DFT results

Task: estimate the DFT-r2SCAN result for FeSi2 in Cmce.
Answer: magnetic moment 0.0 μB/atom